## SrCa₇Zn₈O₁₆ (#8)
r²SCANh results
magnetic moment per atom: 0.00 Bohr magnetons per atom

## CoMo17N36 (R3m)
r2SCAN meta-GGA results
remark: the magnetic order is undecided
magnetic moment per atom: 0.00 Bohr magnetons per atom

## Y₂Co₇B₃ (#191)
r2SCAN meta-GGA results
magnetic moment per atom: 0.47 Bohr magnetons per atom
experiment: saturation moment per atom = 0.11 μB

## Sr₃La₄O₉ (#9)
HSE06 hybrid DFT results
magnetic moment per atom: 0.00 Bohr magnetons per atom